tetragonal Cs₂AgInBr₂Cl₄ [I4/mmm] by PBEsol -> ρ 4.448 g/cm^3, mean nearest-neighbor separation 2.811 angstrom, a-axis lattice constant 7.380 angstrom, c lattice constant 10.83 angstrom, mean separation ⟨d⟩ between bromine and its 2 closest neighbors 2.708 angstrom, mean separation ⟨d⟩ between chlorine and its 2 closest neighbors 2.609 angstrom
tetragonal BaSrAg₄O₄ [I4̄m2] by PBEsol -> ρ 6.904 g/cm^3, mean nearest-neighbor separation 2.145 angstrom, a-axis lattice constant 5.719 angstrom, c lattice constant 10.60 angstrom, mean separation ⟨d⟩ between barium and its 6 closest neighbors 2.768 angstrom, mean separation ⟨d⟩ between strontium and its 6 closest neighbors 2.709 angstrom
triclinic Zn₅CdW₂N₈ [P1] by r²SCAN -> ρ 7.495 g/cm^3, mean nearest-neighbor separation 1.946 angstrom, a-axis lattice constant 5.392 angstrom, b 5.732 angstrom, c lattice constant 6.589 angstrom, mean separation ⟨d⟩ between zinc and its 4 closest neighbors 2.046 angstrom
cubic Ga₄SbAs₃ [P4̄3m] by PBEsol -> ρ 5.387 g/cm^3, mean nearest-neighbor separation 2.489 angstrom, a-axis lattice constant 5.777 angstrom, mean separation ⟨d⟩ between arsenic and its 4 closest neighbors 2.475 angstrom, mean separation ⟨d⟩ between antimony and its 4 closest neighbors 2.585 angstrom
triclinic Mg₄AlIn₃P₄O₂₀ [P1] by PBEsol -> ρ 3.522 g/cm^3, mean nearest-neighbor separation 1.691 angstrom, a-axis lattice constant 5.566 angstrom, b 7.190 angstrom, c lattice constant 10.80 angstrom, mean separation ⟨d⟩ between aluminum and its 4 closest neighbors 1.770 angstrom
orthorhombic TaTi₃Si₄ [Fmmm] by PBE -> ρ 6.054 g/cm^3, mean nearest-neighbor separation 2.612 angstrom, a-axis lattice constant 7.193 angstrom, b 7.577 angstrom, c lattice constant 8.794 angstrom, mean separation ⟨d⟩ between titanium and its 12 closest neighbors 2.785 angstrom
In3Al2As4P [Imm2] by PBE -> ρ 4.589 g/cm^3, mean nearest-neighbor separation 2.518 angstrom, a-axis lattice constant 4.210 angstrom, b 21.06 angstrom, c lattice constant 5.952 angstrom, mean separation ⟨d⟩ between arsenic and its 4 closest neighbors 2.582 angstrom
trigonal ZrTe₂O₈ [P3̄m1] by PBE+D3(BJ) -> ρ 4.156 g/cm^3, mean nearest-neighbor separation 1.846 angstrom, a-axis lattice constant 5.805 angstrom, c lattice constant 6.495 angstrom, mean separation ⟨d⟩ between tellurium and its 4 closest neighbors 1.829 angstrom
tetragonal Sr₄Hf₃ZrO₁₂ [P4/m] by PBEsol -> ρ 7.184 g/cm^3, mean nearest-neighbor separation 2.170 angstrom, a-axis lattice constant 5.717 angstrom, c lattice constant 8.270 angstrom, mean separation ⟨d⟩ between hafnium and its 6 closest neighbors 2.066 angstrom, mean separation ⟨d⟩ between zirconium and its 6 closest neighbors 2.083 angstrom
monoclinic Mg₂Cd₂CaZnO₆ [Cm] by r²SCAN -> ρ 4.669 g/cm^3, mean nearest-neighbor separation 2.023 angstrom, a-axis lattice constant 12.59 angstrom, b 3.426 angstrom, c lattice constant 8.064 angstrom, conventional unit cell angle β 103.8 °
monoclinic NaLiB₂O₄ [Pc] by PBEsol -> ρ 2.308 g/cm^3, mean nearest-neighbor separation 1.534 angstrom, a-axis lattice constant 6.378 angstrom, b 4.386 angstrom, c lattice constant 6.684 angstrom, conventional unit cell angle β 117.2 °
trigonal TaNb₃S₈ [P3̄m1] by r2SCAN+D3(BJ) -> ρ 5.117 g/cm^3, mean nearest-neighbor separation 2.465 angstrom, a-axis lattice constant 6.742 angstrom, c lattice constant 5.905 angstrom, mean separation ⟨d⟩ between tantalum and its 6 closest neighbors 2.459 angstrom, mean separation ⟨d⟩ between niobium and its 6 closest neighbors 2.475 angstrom
monoclinic SnPb₃Ge₄Si₄ [Cm] by r²SCAN -> ρ 5.927 g/cm^3, mean nearest-neighbor separation 2.487 angstrom, a-axis lattice constant 13.97 angstrom, b 4.215 angstrom, c lattice constant 12.05 angstrom, conventional unit cell angle β 115.5 °
monoclinic Mg₃Zn₂CdTe₆ [Cm] by PBEsol -> ρ 4.737 g/cm^3, mean nearest-neighbor separation 2.694 angstrom, a-axis lattice constant 7.729 angstrom, b 13.39 angstrom, c lattice constant 7.764 angstrom, conventional unit cell angle β 109.3 °
rhombohedral Ga₂AlInO₆ [R3] by PBE -> ρ 6.009 g/cm^3, mean nearest-neighbor separation 1.953 angstrom, a-axis lattice constant 5.143 angstrom, c lattice constant 13.65 angstrom, mean separation ⟨d⟩ between aluminum and its 6 closest neighbors 1.962 angstrom, mean separation ⟨d⟩ between indium and its 6 closest neighbors 2.198 angstrom
cubic Ga₄PN₃ [P4̄3m] by PBE -> ρ 5.284 g/cm^3, mean nearest-neighbor separation 2.057 angstrom, a-axis lattice constant 4.800 angstrom, mean separation ⟨d⟩ between nitrogen and its 4 closest neighbors 2.031 angstrom, mean separation ⟨d⟩ between phosphorus and its 4 closest neighbors 2.238 angstrom